Computed values

Compound; Symmetry; Case; Functional; Remark; Result
chalcostibite-type CuSbSe2; -; Sb(Se) center, 4c (0.12, 0.25, 0.32); r2SCAN+rVV10 with HSE06 band edges; -; "trap level Et − Ev (-1/0) 0.10 eV; trap depth Ec − Et (-1/0) 1.10 eV"
Ba3Al4O9; No. 2; (010) surface, O-terminated, with 2 Al beneath, from the bulk band edges; HSE06; -; CBM depth below vacuum 1.09 eV
SrCa8As6; R-3; interstitial As, in the growth that favours it most; r2SCAN+rVV10 with HSE06 band edges; -; "energy of formation for net charge +3 with the electron chemical potential at the VBM 2.12 eV; energy of formation for net charge +2 with the electron chemical potential at the VBM 1.83 eV; energy of formation for net charge +1 with the electron chemical potential at the VBM 1.77 eV; energy of formation for net charge 0 with the electron chemical potential at the VBM 2.52 eV; energy of formation for net charge -1 with the electron chemical potential at the VBM 3.27 eV; energy of formation for net charge -2 with the electron chemical potential at the VBM 4.51 eV"
bixbyite In2O3; Ia-3; C on O's site; HSE06; the host may rearrange around C_O(+4); "trap level Et − Ev (+2/+4) 2.24 eV; trap depth Ec − Et (+2/+4) 0.36 eV"